According to DFT (PBEsol), Ag1 As2 Ni1 Sr1 in I-4m2 ((001)-plane biaxial strain: +1%) has a lowest optical phonon at the zone centre (negative if imaginary) of 25.72 cm⁻¹.
According to PBE+D3(BJ), O4 Pb3 Zn1 in P4mm (+0.5% axial strain in the [100] direction) has a lowest optical phonon at the zone centre (negative if imaginary) of 28.45 cm⁻¹, a mean electronic relative permittivity of 6.337 and a long-wavelength refractive index (mean over directions) of 2.517.
At the PET-OMAD-S (machine-learned potential) level, Br2 Cd1 Cs1 I1 in P4/mmm shows a lowest optical phonon at the zone centre (negative if imaginary) of 13.97 cm⁻¹.
At the MACE-MPA-0+D3(BJ) (machine-learned potential) level, Na2GeS3 in Cmc21 shows a lowest optical phonon at the zone centre (negative if imaginary) of 60.97 cm⁻¹.
According to DFT (PBE), La1 Rb1 S2 in R-3m has a lowest optical phonon at the zone centre (negative if imaginary) of 63.58 cm⁻¹.
According to PET-OMat-S (machine-learned potential), ordered Mn3Ga0.5Al0.5 in Cmmm has a lowest optical phonon at the zone centre (negative if imaginary) of -28.73 cm⁻¹.
At the GFN1-xTB (tight binding) level, As2 B3 In1 N2 in P3m1 shows a lowest optical phonon at the zone centre (negative if imaginary) of -147.7 cm⁻¹.
According to PET-OMat-S+D3(BJ) (machine-learned potential), H1 O1 Rb1 in Cmcm has a lowest optical phonon at the zone centre (negative if imaginary) of -230.7 cm⁻¹.
At the r2SCAN meta-GGA level, Al1 Ga1 N5 Sc3 in Imm2 (+2.25% biaxial strain in (010), no Poisson relaxation) shows a lowest optical phonon at the zone centre (negative if imaginary) of -70.28 cm⁻¹, a mean electronic relative permittivity of 8.119 and a long-wavelength refractive index (mean over directions) of 2.849.
According to r2SCAN meta-GGA, ordered Hf0.5Zr0.5C in P4/mmm (-3.6% axial strain in the [001] direction) has a lowest optical phonon at the zone centre (negative if imaginary) of 192.2 cm⁻¹.
According to MACE-MPA-0 (machine-learned potential), Co6 Ge3 Si3 Zr1 in P-6m2 has a lowest optical phonon at the zone centre (negative if imaginary) of 21.45 cm⁻¹.
At the PET-OMat-S (machine-learned potential) level, Ag1 Cl6 Cs1 K1 Sb1 in P42/mmc shows a lowest optical phonon at the zone centre (negative if imaginary) of -62.45 cm⁻¹.
At the DFT (PBE) level, marcasite FeTe2 in Pnnm shows a lowest optical phonon at the zone centre (negative if imaginary) of 110.8 cm⁻¹.
At the PET-MAD-S 1.6 (machine-learned potential) level, hexagonal Rb3Sb shows a lowest optical phonon at the zone centre (negative if imaginary) of 31.79 cm⁻¹.
At the GFN1-xTB (tight binding) level, Cd1 Pb5 Te6 in C2/m shows a lowest optical phonon at the zone centre (negative if imaginary) of 31.79 cm⁻¹.
According to PET-MAD-S 1.6+D3(BJ) (machine-learned potential), Mo4S3Se4Te in Cm has a lowest optical phonon at the zone centre (negative if imaginary) of 21.45 cm⁻¹.